| Crystal | Case | Method | Remark | gas-phase electronic contribution to ΔG‡ at 25 °C [kJ mol⁻¹] | Continuum solvation contribution to the Gibbs energy of activation at 25 °C [kJ mol⁻¹] | Contribution of the zero-point energy change to the free energy of activation at 25 °C [kJ mol⁻¹] | Thermal enthalpy term in the activation free energy at 25 °C [kJ mol⁻¹] | Entropy term (-TΔS) of the free energy barrier at 25 °C [kJ mol⁻¹] |
|---|---|---|---|---|---|---|---|---|
| hydrolytic cleavage of the Si-C linkage of SiF₃-CH₂Cl by H₃O⁺(aq) (cluster model, low-k film as deposited or plasma-treated) | microsolvated by 3 extra waters, 1 mol/L etchant, associative route | ωB97M-V/SMD//B3LYP-D4 | this method missed its lab check; probably too high, as the hydronium must stay beside the bond | 188.1 | -72.2 | 3.4 | -6.4 | 66.8 |
| Si–N bond rupture upon HCl attack on the silicon nitride model compound Si(NH₂)₃-N(SiH₃)₂ in aqueous media | adduct-free direct pathway, 1 M etchant as a preformed complex, 3 added explicit waters | ωB97M-V/SMD//B3LYP-D4 | this method missed its lab check; another of the molecules may react from a side branch more easily; ωB97M-V's Si-N barriers are far below those from measured etch rates | 46.2 | 39.7 | -5.9 | -0.1 | 2.4 |
| the aqueous cleavage of the Si-N bond of Si(OH)3-NHSiH3 (a cluster model of silicon nitride) by HF | 6 further explicit waters, etchant at 1 mol/L, associative path | ωB97M-V/SMD//B3LYP-D4 | this method missed its lab check; ωB97M-V's Si-N barriers are far below those from measured etch rates | -41.0 | 5.5 | 22.9 | -3.0 | 61.1 |
| the aqueous cleavage of the Si-O bond of Si(OH)3-OPO(OH)2 (a cluster model of phosphosilicate glass) by water (helped by H3PO4) | 3 further explicit waters, etchant at 1 mol/L, associative path | ωB97M-V/SMD//B3LYP-D4 | this method missed its lab check | 39.8 | -4.0 | 6.8 | -3.8 | 8.7 |
| aqueous oxidation of the Si-Sb bond of Si(OH)3-SbH2 (a cluster model of antimony-doped silicon) by HO2⁻ | multistep oxidation in 1 M etchant with 3 extra explicit solvent waters | ωB97M-V/SMD//B3LYP-D4 | this method missed its lab check | 23.3 | 5.0 | 2.5 | -3.9 | 9.3 |
| the aqueous cleavage of the Si-O bond of Si(OSiH3)(OH)F-OSiH3 (a cluster model of SiO2) by HF with H3PO4 | 3 further explicit waters, etchant at 1 mol/L, its parts already together, associative path | ωB97M-V/SMD//B3LYP-D4 | this method missed its lab check | -34.7 | 15.2 | 0.3 | -0.6 | 57.6 |
| the aqueous cleavage of the Al-As bond of AlCl2(H2O)-AsH2 (a cluster model of AlAs) by HCl | 3 further explicit waters, etchant at 1 mol/L, its parts already together, a path on which the metal first binds the new group | ωB97M-V/SMD//B3LYP-D4 | this method missed its lab check; the metal has fewer neighbors than in many solids, so may react far more easily than its film; the metal may hold too few waters; ωB97M-V's barriers on metals are below measured ones | 45.8 | 0.5 | 0.3 | -1.2 | 2.1 |
| the aqueous cleavage of the Si-H bond of SiH2(NH2)-H (a cluster model of hydrogen-rich nitride or polysilazane) by water | 3 further explicit waters, in pure water, associative path | ωB97M-V/SMD//B3LYP-D4 | this method missed its lab check; probably overstates the barrier, as another protonated group would leave first | 131.4 | -25.2 | -8.5 | -4.5 | 9.5 |
| the aqueous cleavage of the Si-H bond of Si(SiH3)3-H (a cluster model of silicon) by HF | 6 further explicit waters, etchant at 1 mol/L, associative path | ωB97M-V/SMD//B3LYP-D4 | this method missed its lab check | 60.0 | -18.9 | -0.2 | 0.8 | 53.2 |
| aqueous cleavage of the Si-O bond of Si(CH3)2-O in the ring Si(CH3)2O(SiH2O)3 (a cluster model of a low-k organosilicate) by HF with H3O⁺ | adduct-free direct pathway, 1 M etchant as a preformed complex, 3 added explicit waters | ωB97M-V/SMD//B3LYP-D4 | this method missed its lab check | 17.6 | 5.4 | 7.4 | 0.3 | 56.9 |
| splitting of the silicon model compound Si(SiH₃)F₂-SiH₃ at the Si-Si bond by the F⁻ anion in water | microsolvated by 2 extra waters, 1 mol/L etchant, associative route | ωB97M-V/SMD//B3LYP-D4 | this method missed its lab check | 67.0 | -6.5 | -4.1 | -1.5 | 3.2 |
| Si-O bond-breaking step in wet etching of SiO₂ (modeled by the Si(OSiH₃)F₂-OSiH₃ cluster) by liquid water | associative path, 1 extra explicit water, pure water | ωB97M-V/SMD//B3LYP-D4 | this method missed its lab check | 49.4 | -36.2 | 9.1 | -8.4 | 57.6 |
| Si–N bond rupture upon HF attack on the silicon nitride model compound SiF₃-N(SiH₃)₂ in aqueous media | microsolvated by 2 extra waters, 1 mol/L etchant, associative route | ωB97M-V/SMD//B3LYP-D4 | this method missed its lab check; ωB97M-V's Si-N barriers are far below those from measured etch rates | -19.0 | -4.1 | 2.6 | -1.2 | 53.9 |
| Zr-O bond-breaking step in wet etching of ZrO₂ (modeled by the Zr(OH)₃-OZr(OH)₃ cluster) by liquid water | no explicit water beyond the model, etchant concentration 1 mol·L⁻¹, hydrolysis mechanism | ωB97M-V/SMD//B3LYP-D4 | this method missed its lab check; the metal has fewer neighbors than in many solids, so may react far more easily than its film; the metal may hold too few waters; ωB97M-V's barriers on metals are below measured ones; forms with a further bridge, which can be much lower, were left out | 31.9 | 20.8 | -2.3 | -3.7 | 7.7 |